Calculated properties

compound & system & theory & remark & number of contacts per unit area between film Zr and electrode Ti atoms [per nm²] & d_min(Zr_film–Ti_electrode) [Å] & mean contact distance d(Zr_film–Ti_electrode) [Å] \\
\hline
zero-bias junction of FE Hf0.5Zr0.5O2(001) (Pca2_1) with Ti-terminated TiN(111) on both sides & 8 cation planes thick, ordered alloy, rock-salt TiN strained to fit the film, abrupt single-domain model, polarization counted from cubic fluorite, with Ta in place of the metal of the electrode's first plane at its top interface, polarized away from the top interface, at the interface that the polarization points toward & r2SCAN+rVV10 & not checked against measurements; the film became distorted at an interface; the film reconstructed here & 12.6 & 2.91 & 3.30 \\
zero-bias junction of FE ZrO2(001) (Pca2_1) with Ti-terminated TiN(111) on both sides & 8 cation planes thick, rock-salt TiN strained to fit the film, abrupt single-domain model, polarization counted from cubic fluorite, with 1/2 F added for each outermost cation at its top interface, polarized away from the top interface, at the interface that the polarization points away from & r2SCAN+rVV10 & not checked against measurements & 22.5 & 3.03 & 3.39 \\